According to PBEsol, Ag substituting for Al at the Σ3 (112)[1-10] symmetric tilt grain boundary in RuAl with the CsCl structure (one solute atom per 0.87 nm²) (remark: not checked against measurements; a lower, rearranged form isn't counted) has a segregation energy at the most stable site, relative to a substitutional site in bulk RuAl (negative = favorable segregation) of -0.58 eV.